First-principles data

## 4H-SiC, Ge–B defect pair (Ge_Si–B_C), 4H polytype, charge +1, spin 1, on the hexagonal site of Si and the quasi-cubic site of C, about C1 symmetry, nucleus: C with 4 Si at 1.89 to 1.90 Å, 3.04 Å from the atom with the most spin
r2SCAN on HSE06 geometries results
remark: the ground state is unsure; in a test radical the isotropic part was over 25% off the all-electron value
¹³C isotropic hyperfine parameter a_iso: 11.5 MHz
axial component b of the carbon-13 hyperfine tensor (A∥ = a + 2b): 5.34 MHz